Computed values

compound	case	functional	remark	log10 of the rate constant (s⁻¹) for reaction from the adsorbed state at 300 °C	log10 of the rate constant (s⁻¹) for reaction from the adsorbed state at 400 °C
α-cristobalite SiO2(101) at a hydroxyl coverage of 4.9 nm⁻² (one OH per silanol Si)	reaction O-Si(SiCl3)Cl2* + H2O → O-SiCl2(OH)* + SiHCl3 (co-reactant's ligand exchange; following O-H* + Si2Cl6 → O-Si(SiCl3)Cl2* + HCl; the grafted Si is bonded to one O of the surface; SiCl3 = trichlorosilyl), slab area 1.63 nm² per cell	transition-state theory on rev-vdW-DF2//r2SCAN+rVV10	r2SCAN+rVV10 missed its lab check on barriers; a higher saddle may lie on the way; other bonds change too	-1.7	0.4